Calculated properties

Nb2S3Se, nanosheet, on the lattice of Mo2S3Se by HSEsol (remark: doubtful: this k-mesh is coarse for a metal) -> E_vac − E_F 6.08 eV
WSe2 (tungsten(IV) selenide), nanosheet, +3% uniaxial strain in its plane, at right angles to a shortest lattice vector by r2SCAN -> E_vac − E_F 5.05 eV
Nb2S6Sn, nanosheet by PBE -> E_vac − E_F 5.49 eV
WVSe2Te2, sheet by PBE (remark: doubtful) -> E_vac − E_F 4.58 eV
TiSe2, sheet by HSE06 (remark: doubtful: this k-mesh is coarse for a metal) -> E_vac − E_F 5.13 eV
NbSe2 (niobium(IV) selenide), nanosheet by r2SCAN -> E_vac − E_F 5.67 eV
CGePbTe, nanosheet, -1% biaxial strain in its plane by rSCAN (remark: doubtful) -> E_vac − E_F 3.19 eV
GaSbSe2Te, nanosheet, -0.5% biaxial strain in its plane by LDA (remark: doubtful) -> E_vac − E_F 4.56 eV
MoReS4, nanosheet, +4% biaxial strain in its plane by optB88-vdW -> E_vac − E_F 4.68 eV
TaWSe4, sheet by PBEsol -> E_vac − E_F 5.34 eV
Nb3SnSe2S6, sheet, +6% biaxial strain in its plane by PBE -> E_vac − E_F 5.51 eV
GeIn2S2Te2, nanosheet by rSCAN (remark: doubtful) -> E_vac − E_F 5.48 eV